Computed values

1. Mo(110) (clean surface), surface Mo atom (bonded to H and 10 Mo; level with the adsorbate-free surface's top heavy atom; one of 2 alike) beside the adsorbed product of the step NH3 → NH2* + H* (NH3 dissociates at a bond to H), θ = 0.89 nm⁻²: r2SCAN on r2SCAN+rVV10 geometries (remark: the product may have lower forms) ground-state QTAIM charge of Mo 0.10 e, QTAIM charge of Mo in the presence of the core hole, including the hole's charge -0.35 e, range of initial-state Mo 3d5/2 core-level shifts among like atoms (max − min) 0.06 eV